Within r²SCAN, a Cl_I center in cubic Fr2YInI6 (francium yttrium indium iodide) (Fm-3m) (sublattice concentration 1/24) is found to have a length of lattice vector a of 12.64 Å, an average nearest-neighbor distance at the 2-coordinate dopant site of 2.939 Å and a per-atom volume change ΔV/V0 of -0.963 %.